Computed values

1. CsRbZn₂P₂(11-20) surface [P-3m1, No. 164], 10.2 Å thick film: DFT-LDA CBM depth below vacuum 2.52 eV
2. ullmannite-type IrSbSe(001) surface, 12.4 Å thick film: HSE12 CBM depth below vacuum 4.34 eV
3. Zr₃Se₄Te₂, Te-site S in a sheet, 10% S-doped: HSE06 hybrid DFT CBM depth below vacuum 4.88 eV
4. SrVZnF6 [P312], (11-20) surface, 5.4 Å film: r2SCAN meta-GGA CBM depth below vacuum 2.47 eV